PBEsol on HSE06 geometries run on silicon, defect pair of gold at a substitutional site and vanadium in an interstitial position, charge +1, spin 1/2, about C2v symmetry, nucleus: V with 9 Si at 2.43 to 2.77 Å and 1 Au at 2.75 Å, part of the defect and with the most spin (remark: the ground state is unsure; may be spin-contaminated) finished: ∫(ρ↑ − ρ↓) dV over the atom's Voronoi cell = 1.120 electrons
r2SCAN on HSE06 geometries run on monoclinic hafnium oxide, La(Hf)-W(Hf) associate, charge -1, spin 1, about C1 symmetry, nucleus: La with 7 O at 2.24 to 2.45 Å, part of the defect, 3.36 Å from the atom with the most spin finished: ∫(ρ↑ − ρ↓) dV over the atom's Voronoi cell = 0.004 electrons
r2SCAN on HSE06 geometries run on beta-silicon nitride, Al(Si)-Al(Si) associate, charge -1, spin 1/2, about Cs symmetry, nucleus: Si with 4 N at 1.69 to 1.75 Å, 4.4 Å from the atom with the most spin, mean of 2 alike finished: ∫(ρ↑ − ρ↓) dV over the atom's Voronoi cell = 0.000 electrons
DD-PBE0 on HSE06 geometries run on cubic yttrium oxide, Zn(Y) center, charge +1, spin 1, on the Y site with 6 O at a mean 2.28 Å, about C2 symmetry, nucleus: Y with 6 O at 2.23 to 2.36 Å, 2.36 Å from the atom with the most spin, mean of 2 alike (remark: a lower, rearranged state exists) finished: ∫(ρ↑ − ρ↓) dV over the atom's Voronoi cell = -0.006 electrons